Simulation summary

* AgTlGe₂O₆ (R3̄): SevenNet-0 (machine-learned potential) second-order elastic constant C11 211.3 GPa, second-order elastic constant C12 97.41 GPa, second-order elastic constant C13 29.79 GPa, second-order elastic constant C33 84.03 GPa, second-order elastic constant C44 -2.75 GPa
* InGa₃B₂N₆ (P3m1): PET-OMAD-S (machine-learned potential) second-order elastic constant C11 142.8 GPa, second-order elastic constant C12 303.8 GPa, second-order elastic constant C13 104.3 GPa, second-order elastic constant C33 517.0 GPa, second-order elastic constant C44 79.42 GPa